Calculated properties

| crystal | space group | system | functional | result |
|---|---|---|---|---|
| Na2PbMnBr6 | R3 | - | r2SCAN+U+rVV10 | average net Bader charge per Na atom 0.87 e; average net Bader charge per Pb atom 1.21 e; average net Bader charge per Mn atom 1.37 e; average net Bader charge per Br atom -0.72 e |
| Y3ScC2 | C2/m | - | r2SCAN+rVV10 | bulk elastic modulus 68 GPa |
| Na2Mn2VTe6 | C2/m | - | r2SCAN+rVV10 | average net Bader charge per Na atom 0.84 e; average net Bader charge per Mn atom 0.94 e; average net Bader charge per V atom 1.17 e; average net Bader charge per Te atom -0.79 e |
| Y3Pd3Al | Cmcm | - | r²SCAN | average net Bader charge per Y atom 1.64 e; average net Bader charge per Pd atom -1.91 e; average net Bader charge per Al atom 0.81 e |
| WMo2Cr | F-43m | - | r²SCAN | mean W Bader volume 17.2 Å³; mean Mo Bader volume 15.2 Å³; mean Cr Bader volume 11.3 Å³ |
| MAX-phase Hf2SnN | - | tin-119 Mössbauer spectra | r²SCAN | tin isomer shift referenced to SnO2 or CaSnO3 1.93 mm/s; Mössbauer quadrupole splitting of tin 1.94 mm/s; tin electric field gradient (V_zz) -23.5 ×10²¹ V/m²; EFG asymmetry (Sn) 0.00 |
| Ti2TcRu | Fm-3m | - | r²SCAN | ε″ (interband, 0.5 eV) 11; ε″ (interband, 0.75 eV) 15; ε″ (interband, 1 eV) 18; ε″ (interband, 1.25 eV) 10; ε″ (interband, 1.5 eV) 11; ε″ (interband, 2 eV) 34 |
| TlIn5S7 | P2_1/m | - | HSE | calculated VBM–CBM gap 1.34 eV |